## Ba2Pt3ZnSi4 (C222, No. 21), Sr_Ba, substituted fraction x = 1/6
HSE06 results
energy of substitution: -0.4 eV

## FeNi5P (P4/mmm, No. 123), Co_Fe, substituted fraction x = 1/4
PET-OMat-S (machine-learned potential) results
energy of substitution: 0.5 eV

## TiAu9 (C2/m, No. 12), In_Au (site 2 of 5), substituted fraction x = 1/27
GAM results
remark: doubtful: it includes the strain energy of another functional's geometry
energy of substitution: -0.5 eV

## K2CdO2 (Pbcn), Cs substituting for K, 1 in 16
PBEsol results
energy of substitution: 0.2 eV

## Ga2TeS (Cm), Zn substituting for Ga (site 1 of 6), 1 in 18
HSE06+D3(BJ) results
energy of substitution: 0.8 eV

## FrKCl2 (R-3m, No. 166), Na_K, substituted fraction x = 1/7
BEEF-vdW results
remark: doubtful: it includes the strain energy of another functional's geometry
energy of substitution: 0.6 eV

## RuCu2Al6 (P-3m1), Li substituting for Cu, 1 in 8
HSE06 results
energy of substitution: 1.0 eV

## NbAu2 (P6/mmm, No. 191), Cr_Nb, substituted fraction x = 1/9
PBEsol results
remark: doubtful
energy of substitution: 1.6 eV

## K3LaBr6 (R-3, No. 148), Na_K (site 1 of 2), substituted fraction x = 1/12
vdW-DF3-opt2 results
remark: doubtful: it includes the strain energy of another functional's geometry
energy of substitution: 0.5 eV

## ZnIn2SnAs4 (I-42m, No. 121), Te_As, substituted fraction x = 1/16
PBEsol results
remark: doubtful
energy of substitution: 0.3 eV

## SrRh2B2N (I4/mmm, No. 139), K_Sr, substituted fraction x = 1/5
r2SCAN+D3(BJ)-ATM results
energy of substitution: 2.5 eV

## Pb3Sn3SSe5 (P3m1, No. 156), Bi_Sn (site 2 of 3), substituted fraction x = 1/12
LDA results
remark: doubtful: it includes the strain energy of another functional's geometry
energy of substitution: 0.3 eV